When a near-interfacial V_Si center in a HfSiO4-on-Si(001) stack (1.8 Å inside the Si from Si/HfSiO4 interface 1 (top (001) face of Si), site with 4 bonds to Si) is calculated with TASK (remark: one site in one model; a metastable level in HSE06; a nearby site is lower; a lower state of another sort isn't counted; the defect moves or rebonds away from this site; includes a wider rearrangement of the stack; its rebonding leaves an atom further out short of a bond; not converged with the cell's size; the same calculation in HSE06 missed its lab check), the (0/-1) charge transition level above the Si VBM is 0.03 eV.

When W on Zn's site in zinc-blende ZnS (space group F-43m) is calculated with r2SCAN (remark: this charge state isn't settled), the nearest-neighbour distance dNN of W (neighbour: S), charge +1 is 2.32 Å and the W displacement from the ideal lattice site, charge state +1 is 0.03 Å.

When Mo at the Σ5 symmetric tilt GB in bcc W with boundary plane (310) and tilt axis [001] (solute coverage 1.26 atoms/nm²) is calculated with RPBE (remark: the same calculation in r2SCAN missed its lab check), the minimum segregation energy over all sites, relative to the most stable bulk W site (negative if bound) is -0.10 eV.

We ran r2SCAN on Ge replacing Al neighboring Zr replacing Al (Ge_Al–Zr_Al) in α-Al2O3 (space group R-3c) (charge 0, atom: O with 2 Al at 1.78 Å and 1 Zr at 2.05 Å, 2.0 Å from the defect) and found that its O Bader charge q (ground state) is -1.54 e and its shift in the QTAIM atomic charge of O from its value in the defect-free crystal is 0.14 e.

When the protolytic elimination of HF from Ti(NH2)3F + NH3 to form Ti(NH2)4 in the gas phase is calculated with transition-state theory with Eckart tunneling on ωB97M-V//ωB97X-D3(BJ) (remark: this method missed its lab check on rates), the base-10 logarithm of the limiting high-pressure rate constant k∞ in cm³ molecule⁻¹ s⁻¹ at 100 °C is -25.7, the base-10 logarithm of the limiting high-pressure rate constant k∞ in cm³ molecule⁻¹ s⁻¹ at 200 °C is -22.4, the base-10 logarithm of the limiting high-pressure rate constant k∞ in cm³ molecule⁻¹ s⁻¹ at 300 °C is -20.7 and the base-10 logarithm of the limiting high-pressure rate constant k∞ in cm³ molecule⁻¹ s⁻¹ at 400 °C is -19.5.

When Cu on Ge's site in diamond-cubic Ge (space group Fd-3m) (at the measured lattice, charge 0, spin 1/2, about Cs symmetry, nucleus: Cu with 4 Ge at 2.30 to 2.38 Å, part of the defect and with the most spin) is calculated with DD-PBE0 on HSE06 geometries (remark: transition-metal guests' couplings missed their lab check; probably depends on the cell's size; sensitive to the k-mesh; much of the isotropic part may be the PAW potential's error; rough, as it's sensitive to the k-mesh; the orbital term is left out, and may be large), the Fermi contact contribution to the ⁶³Cu hyperfine coupling is -21.4 MHz.

We ran PBEsol on substitutional Mo on Ti sites at the (131) twin boundary of C54-TiSi2 (area per solute 0.73 nm², axis convention a < b < c) (remark: not checked against measurements) and found that its ΔW_sep per solute atom (Rice-Wang), as-cleaved solute site, negative for embrittlement is 0.45 eV.

We ran rev-vdW-DF2 on Mo(C6H6)2 adsorbed on Si-terminated Mo5Si3(110) (remark: this method missed its lab check) and found that its E_ads (negative if bound) is -1.07 eV and its reaction energy of formation from solid molybdenum, gaseous CH4 and gaseous H2 is 13.13 eV.